Calculated properties

DFT (r2SCAN) predicts that a neutral O interstitial in Co₉B₂Ge₄ (space group I4̄2m) (30 atoms per supercell, pure elements as reference) has an energy of formation of 0.65 eV.
HISS predicts that a sheet of AgInP2Se6 (space group P-31c) (2 layers) has an electron effective mass m* of 0.22 m₀.
DFT (PBEsol) gives SrMgCuF8 (space group Cm) a threshold energy for strong absorption (10 per micrometer) of 0.938 eV, an index of refraction at 589 nm of 1.111, an index of refraction at 193 nm of 1.317 and an optical extinction coefficient at a wavelength of 193 nm of 0.000.
r2SCAN+SOC gives a neutral Ca-on-La antisite in CaLaPt4Sn2 (space group P-6m2) (32-atom cell) a density of states N(E) averaged over approximately EF ± 0.4 eV of 0.473 states/eV per atom.
hybrid DFT (HSE06) predicts that a (112̄0) slab of SrTa₂O₆ (strontium metatantalate) (space group P3̄1m) (t_film = 10.6 Å) has an ionization potential of 8.67 eV.
hybrid DFT (HSE06) gives the (112̄0) TlMnSbI₆ surface (space group P312) (t_film = 3.8 Å) a calculated band-gap energy of 2.35 eV.
DFT (r2SCAN) predicts that neutral antisite Ga on the Sb sublattice in Ba₆GaSb₂ (space group P31m) (27 atoms per supercell, pure elements as reference) has an energy of formation of 1.91 eV.
hybrid DFT (HSE06) gives a neutral Si vacancy (site 4 of 9) in Sn₇Si₉ (space group Cm) (48-atom host supercell, Si-rich regime) (remark: doubtful: it includes the strain energy of another functional's geometry) an energy of formation of 0.04 eV.
DFT (r2SCAN) predicts that neutral antisite As on the Sn sublattice (8-fold site) in Sn₃As₂Se₆ (space group P3̄) (33 atoms/cell) has an average displacement of first-nearest-neighbor atoms away from the defect site of -0.144 Å and a maximum host-atom displacement Δr_max of 0.225 Å.
hybrid DFT (HSE06) gives MgBiO₃ (space group R3) a calculated max. energy gap near EF of 1.980 eV and a calculated highest occupied to lowest unoccupied eigenvalue gap of 1.980 eV.
DFT (PBEsol) gives Al₈N₄P₂SbAs (space group Pm) a density of states N(E) averaged over approximately EF ± 0.4 eV of 0.224 states/eV per atom.
hybrid DFT (HSE06) predicts that the (010) HfPdSi₂ surface (space group Pmc2₁) (t_film = 13.9 Å) has a density of states N(E) averaged over approximately EF ± 0.2 eV of 0.419 states/eV per atom.